Computed values

| formula | case | functional | remark | average O-Si bond length to the surface [Å] | mean charge of a molecule's largest adsorbed fragment from Bader analysis [e] | μ_cell(inhibited) − μ_cell(uninhibited), positive for the positive end outward [e Å] |
|---|---|---|---|---|---|---|
| amorphous SiO2 with 4.1 OH per nm² | full inhibitor layer of ethanol (bound by EtOH + OH* → C2H5O* + H2O), 1.45 nm² cell, 3.4 molecules per nm² | r2SCAN+rVV10 | one patch of a glass that a learned potential made; the slab has a lower form; this layer may not form | 1.61 | -0.82 | 0.59 |